DFT results

HSE12s predicts that Pb5Sn2Se7 (Immm) (Immm order with 29% unlike pairs) (remark: doubtful: it includes the strain energy of another functional's geometry) has a ΔE relative to the Immm ordered structure (43% unlike pairs) of -0.286 meV atom⁻¹.